Computed values

La₁₀Os₇Ir₃Si₁₀ (P2₁); r²SCAN; net magnetic moment: 0.00 μB/atom
Mn₃Bi₂S₂ (I2₁3); r²SCAN; volume: 22.3 Å³/atom
CuNbS₂ (R3m); optB86b-vdW; net magnetic moment: 0.00 μB/atom
Fe₅Si₂B (I4/mcm); r²SCAN; formation energy: -0.22 eV/atom
MgNb2Ir2Zn3 (I-42d), (111) surface; r²SCAN (remark: may be polar); surface energy: 2.05 J/m2
Lu₇MgAl₇SiO₂₄ (P1); r²SCAN; volume: 9.7 Å³/atom
GaCrO₃ (R32); r²SCAN+U; largest atomic moment: 2.42 μB; magnetisation: 0.00 T; lead of parallel spins over the best other order: -18 meV per magnetic atom
Ti₃GeO₈ (P4̄m2); r²SCAN; density: 4.25 g/cm³; energy above competing phases: 32 meV/atom; cohesive energy: 6.31 eV/atom
Zn₄Se₃Br₂ (I4̄m2); r²SCAN+rVV10; net magnetic moment: 0.00 μB/atom
ZnH(OH) (P3m1), (11-21) surface; r²SCAN+rVV10; surface energy: 0.46 J/m2
KGd₂H₂S₂ (P6₃/mmc), native H interstitial; r²SCAN; binding energy of one added H atom: 0.69 eV; volume that one added H atom takes up: -3.8 Å³; change of the cell's net moment with one H atom added: -0.69 μB
MgZn2TeSe2 (P21); r²SCAN+rVV10; volume: 25.6 Å³/atom